{"compound": "FrRb2SiF7", "space_group": "P4/mbm", "method": "r²SCAN", "mean Bader basin volume (Fr) [Å³]": 36.8, "mean Bader basin volume (Rb) [Å³]": 25.2, "mean Bader basin volume (Si) [Å³]": 2.3, "mean Bader basin volume (F) [Å³]": 14.9}
{"compound": "KBaBiO4 (potassium barium bismuth oxide)", "space_group": "I4mm", "method": "r²SCAN", "mean Bader basin volume (K) [Å³]": 19.1, "mean Bader basin volume (Ba) [Å³]": 25.1, "mean Bader basin volume (Bi) [Å³]": 12.3, "mean Bader basin volume (O) [Å³]": 15.9}
{"compound": "C13H13ClN4O", "space_group": "P-1", "method": "r2SCAN+rVV10", "mean Bader basin volume (C) [Å³]": 9.2, "mean Bader basin volume (H) [Å³]": 5.8, "mean Bader basin volume (O) [Å³]": 17.8, "mean Bader basin volume (N) [Å³]": 14.1, "mean Bader basin volume (Cl) [Å³]": 28.2}
{"compound": "BaPb3I8 (barium lead iodide)", "space_group": "R-3m", "method": "r2SCAN+rVV10", "mean Bader basin volume (Ba) [Å³]": 28.2, "mean Bader basin volume (Pb) [Å³]": 27.4, "mean Bader basin volume (I) [Å³]": 52.1}